First-principles data

1. FeAl3 (Cmcm): r2SCAN ρλ product along the least favorable axis 41.2 ×10⁻¹⁶ Ω m²
2. Fr5PaO5 (C2/m): r²SCAN+rVV10 energy spacing of the two uppermost valence bands 0.02 eV
3. SrCaCuO3 (C2/m): r²SCAN+U Cu 3d orbital occupancy per atom 9.3, VBM-referenced center of mass of the occupied Cu 3d partial DOS -4.03 eV, O 2p orbital occupancy per atom 5.3, VBM-referenced center of mass of the occupied O 2p partial DOS -2.27 eV
4. CuTi2S4 (R-3m): r2SCAN absorptive part of the interband relative permittivity at 0.5 eV 21, absorptive part of the interband relative permittivity at 0.75 eV 12, absorptive part of the interband relative permittivity at 1 eV 10, absorptive part of the interband relative permittivity at 1.25 eV 10, absorptive part of the interband relative permittivity at 1.5 eV 11, absorptive part of the interband relative permittivity at 2 eV 12
5. Cu2AlBSe4 (I-4): HSE06 computed band gap 2.64 eV
6. C11H9FN2O3 (P-1): r²SCAN+rVV10 energy above the hull (EAH) 295 meV atom⁻¹, cohesive energy 5.10 eV/atom, calculated density 1.63 g/cm3
7. HfZrCTe (R3m): r2SCAN Te 5s-band center vs. E_F (occupied states) -12.79 eV, Te 5p orbital occupancy per atom 4.4, Te 5p-band center vs. E_F (occupied states) -4.43 eV
8. TlPbF3 (R3c): r2SCAN nearest-neighbour Pb–F distance 2.34 Å, nearest-neighbour Tl–F distance 2.65 Å
9. TaV2Pt (P4_2/mmc): r2SCAN ρλ product along the least favorable axis 19.2 ×10⁻¹⁶ Ω m²
10. PdPt3Au (C2/m): r2SCAN g(E_F) 1.05 per eV per atom
11. LaZnFeTiO6 (Pc): r²SCAN+U elastic constant C11 282 GPa, elastic constant C12 95.2 GPa, elastic constant C13 127 GPa, elastic constant C22 124 GPa, elastic constant C23 133 GPa, elastic constant C33 271 GPa
12. La15Mg4In (P4/mmm): r2SCAN mean net atomic charge of La from Bader analysis 0.26 e, mean net atomic charge of Mg from Bader analysis -0.57 e, mean net atomic charge of In from Bader analysis -1.67 e
13. Tl2UPu2S6 (C2/m): r²SCAN+rVV10 computed minimum direct band gap 0.36 eV, computed SOC-corrected band gap 0.19 eV
14. AgCd2GaSe4 (I-42m): r²SCAN+rVV10 energy spacing of the two uppermost valence bands 0.10 eV
15. Ni2AuSn2Sb2 (R-3m), 121Sb Mössbauer parameters: r2SCAN Sb isomer shift δ (vs. InSb) -0.85 mm/s, antimony nuclear quadrupole coupling e²Qq -3.13 mm/s, electric field gradient (EFG) V_zz at antimony nuclei 7.13 ×10²¹ V/m², electric field gradient asymmetry η at the antimony nucleus 0.00
16. Hf2ZrNi3PdAs4 (Pm): r2SCAN density of states at the Fermi energy including spin-orbit interaction 0.12 per eV per atom
17. Gd4RuCd (F-43m): r2SCAN number of interstitial electrons per formula unit 0.04
18. Sc2CuAu (Fm-3m): r2SCAN absorptive part of the interband relative permittivity at 0.5 eV 101, absorptive part of the interband relative permittivity at 0.75 eV 24, absorptive part of the interband relative permittivity at 1 eV 11, absorptive part of the interband relative permittivity at 1.25 eV 6.0, absorptive part of the interband relative permittivity at 1.5 eV 6.1, absorptive part of the interband relative permittivity at 2 eV 4.9
19. C6H5FN2O2 (P2_1/c): HSE06 computed minimum direct band gap 3.53 eV, computed SOC-corrected band gap 3.53 eV
20. Fr2CuCr4O14·2H2O (P-1): r²SCAN+U electric field gradient (EFG) V_zz at francium nuclei -12.3 ×10²¹ V/m², electric field gradient asymmetry η at the francium nucleus 0.76, electric field gradient (EFG) V_zz at copper nuclei -19.1 ×10²¹ V/m², electric field gradient asymmetry η at the copper nucleus 0.08, magnitude of C_Q(Cu) 102 MHz, highest nuclear quadrupole resonance frequency of copper 50.8 MHz
21. C12H12CoN10O2S2 (P21/c): r²SCAN+rVV10 nearest-neighbour O–H distance 0.98 Å, nearest-neighbour C–H distance 1.08 Å, nearest-neighbour C–N distance 1.18 Å, nearest-neighbour C–S distance 1.62 Å, nearest-neighbour Co–N distance 2.04 Å
22. SrLa5Se8 (I-4): r²SCAN+rVV10 4d-projected local density of states at the Fermi level per eV per strontium atom 0.22, 5d-projected local density of states at the Fermi level per eV per lanthanum atom 1.07, 4f-projected local density of states at the Fermi level per eV per lanthanum atom 0.37, 4p-projected local density of states at the Fermi level per eV per selenium atom 0.067
23. Hf8Pd3Ag (P4/mmm): r2SCAN density of states at the Fermi energy including spin-orbit interaction 0.55 per eV per atom
24. Pt5AuZn4 (P4/mmm): r2SCAN 5d-projected local density of states at the Fermi level per eV per platinum atom 0.23, 5d-projected local density of states at the Fermi level per eV per gold atom 0.18, 3d-projected local density of states at the Fermi level per eV per zinc atom 0.009